Computed values

Ca2Pd2Si in Fdd2, Hf substituting for Ca, 1 in 12 | r²SCAN | lattice constant a 9.823 Å | lattice constant b 15.19 Å | lattice constant c 5.539 Å | mean distance from the doped site to its 15 nearest neighbours 3.259 Å | change in volume per atom -1.683 %
ZnAs2F12 in P-1, #2, oxygen substituting for fluorine (OF) (site 6 of 6), substituted fraction x = 1/36 | rVV10 | lattice constant a 4.893 Å | lattice constant b 5.280 Å | lattice constant c 8.537 Å | mean distance from the doped site to its nearest neighbour 1.788 Å | change in volume per atom 0.105 %
tetragonal SrCuO2, chromium substituting for copper (CrCu), substituted fraction x = 1/8 | HSE | density of states within about 0.4 eV of the Fermi level 0.002 states/eV per atom | net spin moment of the cell 5 μB | largest spin moment on one atom 3.063 μB
Co2Sb3 in R-3c, #167, (11-20) face, d_slab = 9.6 Å | HISS | density of states within about 0.2 eV of the Fermi level 0.364 states/eV per atom
TiVO3 in R3c, #161, magnesium substituting for vanadium (Mg_V), substituted fraction x = 1/8 | r²SCAN | net spin moment of the cell 3.001 μB | largest spin moment on one atom 2.159 μB
GaAl5As4Sb2 in P2, Se substituting for As (site 3 of 3), 12.5% Se | HSE | theoretical widest gap near the Fermi level 1.271 eV | theoretical gap between filled and empty levels 0.000 eV
RaS2 in C2/c, #15, oxygen substituting for sulfur (OS), substituted fraction x = 1/16 | HSE | substitution energy -0.30 eV
Nb2AsP in C2, Mo substituting for Nb (site 5 of 5), 1 in 16 | SCAN+rVV10 (remark: doubtful) | theoretical gap between filled and empty levels 0.000 eV